## bare C54-TiSi2(001), HfCl4 adsorbed on a full inhibitor layer of trimethoxy(propyl)silane (bound by Si(nPr)(OMe)3 → SiC5H13O2* + CH3O*; 1.3 per nm²), less one molecule per cell,, 1.57 nm² cell
transition-state theory on r2SCAN+rVV10 results
remark: not checked against measurements; the slab has a lower form; with estimated vibrations
activation energy for molecular desorption from the Arrhenius equation at 250 °C: 3.79 eV
log₁₀ of the Arrhenius prefactor for desorption of the intact molecule, in s⁻¹, at 250 °C: 17.6
lg(k_des/s⁻¹), molecular desorption, T = 150 °C: -27.6
lg(k_des/s⁻¹), molecular desorption, T = 250 °C: -18.9
lg(k_des/s⁻¹), molecular desorption, T = 350 °C: -13.1

## N replacing O in the W(110) / a-HfO₂ / W(110) stack with 6.2 O atoms per nm² in excess, amorphous HfO₂ region, 9.4 Å away from the last atomic plane of the electrode at interface 1, bonded to 4×Hf, 8.8×10¹³ cm⁻²
DFT-HSE06 results
remark: one site in one model; includes a wider rearrangement of the stack; not checked against measurements
defect formation energy at the electrode Fermi level, referenced to N₂ and O₂ molecules: 2.75 eV

## H-terminated Si(100)-(2×1) with one H per dimer atom, reaction Si-H* + MoOCl4 → Si-MoOCl3* + HCl (ligand exchange on a hydrogen-ended surface), surface cell area 1.18 nm²
transition-state theory on RPBE//r2SCAN+rVV10 results
remark: not checked against measurements; a higher saddle may lie on the way; the path was followed in a higher electronic state
log₁₀ of the rate of crossing the barrier from the gas, per free site, in s⁻¹, at p = 1 Torr and T = 100 °C: -22.1
log₁₀ of the rate of crossing the barrier from the gas, per free site, in s⁻¹, at p = 1 Torr and T = 200 °C: -17.3
log₁₀ of the rate of crossing the barrier from the gas, per free site, in s⁻¹, at p = 1 Torr and T = 300 °C: -14.1
log₁₀ of the rate of crossing the barrier from the gas, per free site, in s⁻¹, at p = 1 Torr and T = 400 °C: -11.8

## free pair of neutral gallium and ruthenium atoms, lowest state found, E(AB) − E(A) − E(B)
scalar-relativistic MP2 results
remark: not checked against measurements
V(r = 0.9 Å): 225.4 eV
V(r = 1 Å): 141.7 eV
V(r = 1.1 Å): 89.41 eV
V(r = 1.3 Å): 34.65 eV
V(r = 1.4 Å): 20.95 eV
V(r = 1.5 Å): 11.86 eV